Al3Pt2MgLa2 (Cm) by r2SCAN meta-GGA => volume-normalised absorption cross-section of a small spherical particle in water over 400–700 nm 19 μm²/μm³, volume-normalised absorption cross-section of a small spherical particle in water over 700–1350 nm 5.6 μm²/μm³
Pu3InNa3Se8 (R-3m) by r²SCAN+rVV10 => absolute value of eQV_zz/h at the indium nucleus 12.7 MHz, highest pure quadrupole resonance frequency of indium 2.11 MHz